Calculated properties

In experiments on CsH (Fm-3m), the bulk modulus is 8 GPa (NaCl structure). r²SCAN+rVV10 predicts that rock-salt CsH (Fm-3m) has a K_0 of 11 GPa.